Simulation summary

Calculations on the (210) surface of Al4Sb3As [P-43m] (ending in half a plane of Al over Al and SbAs, from the bulk band edges) with r2SCAN+rVV10 yield an electron affinity of 3.81 eV.